hybrid DFT (HSE06) predicts that gallium substituting for cadmium (Ga_Cd) in CdCaSSe (Pmm2) (25% Ga-doped) has a theoretical largest energy gap near the Fermi level of 1.737 eV and a theoretical gap between the highest occupied and lowest unoccupied levels of 0.000 eV.
DFT-PBEsol gives a neutral Bi-on-Te antisite (site 7 of 9) in a sheet of Bi5SbTe9 (30-atom cell, from the pure elements) a ΔEf of 1.2 eV.